r2SCAN meta-GGA gives an O atom (bonded to 4 In; 3.70 Å from the defect) at an O vacancy holding two H (charge 0; as two H on metals; the missing O was bonded to 3 In; nearest metals In at 2.0 Å, In at 2.1 Å, In at 2.2 Å, In at 3.3 Å and Zn at 3.3 Å) in amorphous indium zinc oxide with an atomic In:Zn ratio of 5:1 (remark: such values missed their lab check; a learned potential made the glass) an electric quadrupole coupling constant C_Q of the O-17 nucleus of 2.05 MHz and an EFG asymmetry parameter η of 0.47. r2SCAN+rVV10 predicts that BCl3/4H-SiC(11-20) (bare) (intact molecule, surface coverage 0.93 nm^-2) (remark: at best metastable, as a reacted form is lower in r2SCAN+rVV10) has a net Bader charge of the adsorbate of -0.16 e and a ΔE_vac on adsorption of -0.02 eV.